MACE-MPA-0 (machine-learned potential) predicts that Sr2Cs2Cl3Br3 (P-4m2) has a compression modulus of 19 GPa.
r2SCAN gives Ti2ZrHfN4 (Cmmm) (ε_biax = +1.5% in the (001) plane) a DOS within ~0.2 eV of EF of 0.437 states/eV per atom, an E_strained − E_unstrained of 8.169 meV atom⁻¹ and a mean biaxial stress (tension positive) of 8.101 GPa.
PET-OMat-S (machine-learned potential) predicts that TaMo7N8 (P3m1) has a formation energy from the elements of -0.56 eV atom⁻¹.
r2SCAN gives CdPdMgLi (F-43m) a formation energy from the elements of -0.46 eV atom⁻¹.